First-principles data

HSE06+D3(BJ) predicts that LiSe8 [P-1] has a volume of 24.0 Å³ per atom.
DFT (LDA) predicts that Hf2CP [P63/mmc] has a volume of 14.5 Å³ per atom.
hybrid DFT (HSE06) gives rhombohedral Au3VSSe3 [R3m, no. 160] a heat of formation of -0.32 eV atom⁻¹.
DFT (LDA) predicts that monoclinic SrAu2GeS2Se2 [C2, no. 5] (on the lattice of SrAg2GeS2Se2) has a DOS within ~0.2 eV of E_F of 0.033 states/eV per atom.
DFT (r2SCAN) predicts that MgO2 [Pa-3] has a volume of 9.4 Å³ per atom.
DFT-PBEsol predicts that tetragonal HgCdC4N4S4 [I-4, no. 82] has a wavenumber of the lowest-lying optical phonon at the Brillouin zone centre (negative if imaginary) of 30.26 cm-1, a one-third of the trace of the high-frequency dielectric tensor of 3.432, a n_∞ (orientational average) of 1.853 and a double refraction (n_e − n_o) of -0.175. As measured, it has a refractive index of 1.7583 (single crystal, at 589.3 nm, along c, 293 K).
DFT (r2SCAN) gives orthorhombic ZnHgSTe [Pmm2, no. 25] a heat of formation of -0.46 eV atom⁻¹.
DFT (r2SCAN) gives monoclinic K2ScSbTe3S [Pm, no. 6] (-1.2% uniaxial strain along [001]) a longest center-to-vertex distance in the Sb coordination polyhedron of 3.202 angstrom and a mean lateral strain ε_lat of 0.301 %.
hybrid DFT (HSE06) predicts that tetragonal Pt2CoAl3 [P4/mmm, no. 123] (+1.5% uniaxial strain along [110], other dimensions held) (remark: without LO-TO splitting) has a highest Γ-point phonon frequency of 377 cm-1.
PBEsol+DMFT predicts that Mo3AlGa2Sb3 [Fmm2] (-1.6% biaxial strain in the (100) plane) has a largest long-lived d-shell local moment in the paramagnetic state of 0.047 μ_B, a highest instantaneous on-site magnetic moment of the d electrons of 1.715 μ_B and a quasiparticle mass renormalization of 1.083.
DFT (LDA) predicts that CsHO [Cmc21] has a theoretical bandgap energy of 3.81 eV.
r2SCAN+D3(BJ) predicts that tetragonal NaAgAl2S4 [I-4, no. 82] (+2% biaxial strain in the (001) plane, other dimensions held) has a theoretical E_g (direct) of 3.097 eV.
DFT (LDA) gives hexagonal NiGaO3 [P63/mmc, no. 194] (+1% biaxial strain in the (11-20) plane) a DOS within ~0.2 eV of E_F of 0.266 states/eV per atom, a spin polarization near the Fermi level of 98.22 % and a maximum local spin moment of 0.730 μ_B.
DFT (LDA) gives trigonal GaZn5 [P-3m1, no. 164] a volume of 14.2 Å³ per atom.
MACE-MPA-0 (machine-learned potential) predicts that orthorhombic V5Ge [Cmmm, no. 65] (at 10 GPa) has a wavenumber of the lowest-lying optical phonon at the Brillouin zone centre (negative if imaginary) of 132.9 cm-1.
MACE-MPA-0 (machine-learned potential) predicts that tetragonal Nb2MoRu4Ir [P4/mmm, no. 123] has a heat of formation of -0.13 eV atom⁻¹.